compound & space group & case & theory & result \\
\hline
SrAuP & P-6m2 & - & PET-OMat-S (machine-learned potential) & polycrystalline shear modulus in the Voigt-Reuss-Hill approximation 32.84 GPa; E$_{VRH}$ 84.23 GPa; C11 136.3 GPa; C12 57.65 GPa; C13 35.28 GPa; C33 80.67 GPa \\
BaFeO$_{6}$ScSr & F$\bar{4}$3m & on the lattice of BaSrScTiO6 & r2SCAN meta-GGA & polycrystalline shear modulus in the Voigt-Reuss-Hill approximation 73.38 GPa; E$_{VRH}$ 181.9 GPa; C11 207.3 GPa; C12 70.85 GPa; C44 77.02 GPa; maximum local spin moment 2.530 μB \\